First-principles data

Compound, Symmetry, System, Functional, Remark, Result
Al at the Mo(001)/TiN(001) coincidence interface, -, "A = 0.79 nm² per solute, coincidence lattice of 8:9 surface meshes, azimuthal rotation 45°, TiN strained by -0.7% and -0.7%", DFT-r2SCAN, "this method missed its lab check; an idealized interface, with no sites tried inside the TiN", Rice-Wang change in the work of separation per solute atom (negative if embrittling) (solute on the TiN fracture surface) 2.67 eV; change in the work of separation per area (solute on the TiN fracture surface) 0.54 J/m²
thermal atomic layer deposition of ruthenium from Ru(acac)2(CO)2 and SiH4 on the Ru(10-15) surface, -, "doses: 10 Pa for 2 s then 100 Pa for 10 s, with 5 s purges, acac: acetylacetonate", a mean-field microkinetic model on optB88-vdW//rev-vdW-DF2 (worse than guessing on published processes), "this model missed its lab check; every site acts as a step edge in the model; the precursor already loosens a ligand as it lands; the model has no sink for the precursor's carbon, so any that stays limits growth; saturation is unsure, as dense layers rebuild the surface; no growth of Ru, with solid SiC favoured; that may be false, as this functional puts deposition too far uphill; not yet steady", net Ru growth per cycle (100 °C) 0.00 atoms/nm²
bare Mo(110), -, "surface Mo atom (bonded to 10 Mo, and to F of the adsorbate; level with the adsorbate-free surface's top heavy atom; one of 7 alike) beside reacted SF6 (split into S (on Mo) and 6 × F (on Mo)), coverage 0.89 per nm²", r2SCAN on r2SCAN+rVV10 geometries, other products may be lower, "Bader charge of Mo (ground state) 0.27 e; Bader charge of Mo (with the core hole, counting its charge) -0.16 e; range of the initial-state Mo 3d5/2 shifts over the like atoms (highest less lowest) 0.07 eV"
amorphous In-Ga-Zn oxide (In:Ga:Zn = 2:1:3), -, "H atom (neighbours Zn at 1.67 Å (which has 3 O), In at 1.96 Å (4 O); nearest O at 2.57 and 2.77 Å) at interstitial H (charge -1; as H on metal; nearest metals Zn at 1.7 Å, In at 2.0 Å, Zn at 3.0 Å, In at 3.0 Å and Zn at 3.5 Å)", LAK on r2SCAN geometries, "such values missed their lab check, which had only other elements; a learned potential made the glass; usually not the lowest form at this charge", quadrupole coupling C_Q of ²H 0.064 MHz; field-gradient asymmetry η 0.22
an isolated pair of neutral Al and Mo atoms, -, "lowest electronic state found, classical scattering by the repulsive part of the potential, by centre-of-mass energy", scalar-relativistic Hartree-Fock, not checked against measurements, momentum-transfer cross section (at 100 eV) 3.82 Å²; momentum-transfer cross section (at 300 eV) 2.21 Å²; momentum-transfer cross section (at 1000 eV) 1.06 Å²; momentum-transfer cross section (at 3000 eV) 0.502 Å²
wurtzite AlN doped with Mg on 6.25% of cation sites and charge-compensated by vacancies on 2.08% of the N sites, -, "fully relaxed, single Al45Mg3N47 SQS", DFT-r2SCAN, -, longitudinal sound speed along c at open circuit 10.77 km/s
GaHf, Pbcm, "DFT structure at the r2SCAN level, a axis longest and c shortest", LAK, -, "product ρλ of resistivity and mean free path (constant mean free path, along a) 79.8 ×10⁻¹⁶ Ω m²; product ρλ of resistivity and mean free path (constant mean free path, along b) 28.0 ×10⁻¹⁶ Ω m²; product ρλ of resistivity and mean free path (constant mean free path, along c) 18.2 ×10⁻¹⁶ Ω m²; product ρλ of resistivity and mean free path (constant mean free path, from the conductivity's mean over directions) 29.1 ×10⁻¹⁶ Ω m²"
low-density amorphous structure of InGaZnO4 at 4.75 grams per cubic centimetre, -, "O atom (bonded to 1 In and 2 Zn; 3.37 Å from the defect) at an O vacancy (charge +2; the missing O was bonded to 3 In and 1 Ga; nearest metals In at 2.4 Å, In at 2.6 Å, Ga at 2.7 Å, In at 3.0 Å and Zn at 3.6 Å)", DFT-r2SCAN, "not checked against measurements; a learned potential made the glass; the structure isn't a minimum in HSE06; includes a lasting rearrangement of the glass; without the cell's charged background, about 0.2 eV higher per unit of positive charge; with the core hole its sign may differ", initial-state O 1s binding-energy shift (relative to its element's mean in the defect-free film) 0.28 eV; initial-state O 1s binding-energy shift (relative to the same atom without the defect) 0.46 eV
complexation reaction [MoO2(C2O4)(H2O)2] + C2H2O4 → [MoO2(C2HO4)2(H2O)2] in water, -, "ligand, in any protonation state: oxalate", ωB97M-V/SMD//B3LYP-D4 with no outer waters, "not checked against measurements, and ωB97M-V/SMD's mean absolute error on binding constants is 8.1 log units", log10 of the equilibrium constant at 25 °C -4.3; standard Gibbs energy of reaction at 25 °C 24.5 kJ/mol
pristine W(100), -, "one impact of a neutral 25 eV He atom, incident along the normal, on a line that passes 1.46 Å from W at the top and 1.59 Å from W at the top, slab at 0 K", PBEsol on r2SCAN geometries, "not checked against measurements; one trajectory, not a mean; too near zero to tell its sign", "lasting energy change (of the relaxed slab and whatever left it, at rest, over the untouched slab and the free projectile) -0.01 eV"
α-Al2O3(0001) slab with a fluorinated surface holding 15.3 F per nm², -, "reaction Al* + 3 F* + 2 Zn(C2H5)2(g) → Al vacancy + AlF(C2H5)2(g) + 2 ZnF(C2H5)(g) at a top Al atom (originally bonded to 3 O and 3 F), lateral cell area of 1.37 nm²", HSE06-D3(BJ)//r2SCAN+rVV10, r2SCAN+rVV10 missed its lab check on which materials etch, overall reaction energy per atom removed 5.91 eV
"In-Ga-Zn oxide (amorphous, 1:3:2 metal atomic ratio)", -, "O atom (bonded to 2 Ga and 1 Zn; 2.76 Å from the defect) at interstitial H (charge -1; as H on metal; nearest metals Ga at 1.5 Å, Zn at 2.5 Å, In at 2.5 Å, Ga at 3.0 Å and Zn at 3.4 Å)", HSE06 on r2SCAN geometries, such values missed their lab check; a learned potential made the glass; usually not the lowest form at this charge, quadrupole coupling C_Q of ¹⁷O 5.91 MHz
gas-phase reaction RhCp(vtms)(CO) → RhCp(vtms) + CO, -, vtms: vinyltrimethylsilane, a collision-limit estimate on CCSD(T)//PBE0-D3(BJ), not checked against measurements, log10 of an upper bound on the high-pressure rate constant in s⁻¹ (200 °C) -0.2; log10 of an upper bound on the high-pressure rate constant in s⁻¹ (300 °C) 2.9; log10 of an upper bound on the high-pressure rate constant in s⁻¹ (400 °C) 5.1
amorphous In-Ga-Zn oxide (In:Ga:Zn = 2:1:1), -, "O atom (bonded to 2 In and 1 Zn; to 2 In and 2 Zn without the defect; 3.50 Å from the defect) at an O vacancy (charge 0; the missing O was bonded to 2 In and 2 Zn; nearest metals Zn at 1.6 Å, In at 1.9 Å, In at 2.2 Å, Zn at 2.4 Å and In at 3.5 Å)", DFT-r2SCAN, not checked against measurements; a learned potential made the glass; with the core hole its sign may differ, initial-state O 1s binding-energy shift (relative to its element's mean in the defect-free film) -0.43 eV; initial-state O 1s binding-energy shift (relative to the same atom without the defect) -0.32 eV
Si(111):H with one H per top Si, -, "etch step (*Si)3SiH + NH3(g) → (*Si)2SiH(NH2) + *SiH (NH3 breaking the Si-Si back bond), lateral cell area of 1.15 nm²", r2SCAN+rVV10, not checked against measurements, "adsorption energy before reaction (negative if bound) -0.11 eV; reaction energy (from the separated reactants to the product) 0.65 eV; reaction energy (from the separated reactants to the product, at the best site found) 0.53 eV"
t-ZrO2:Sr (P42/nmc) with 6.25% Sr on the cation sublattice and 3.12% charge-compensating V_O on the O sublattice, -, "polar-phase (111) in-plane lattice, ε∥ = 0%, this phase in its lowest-energy epitaxial orientation, single quasirandom Zr30Sr2O62 supercell", DFT-PBEsol, not checked against measurements, mean optical permittivity 5.42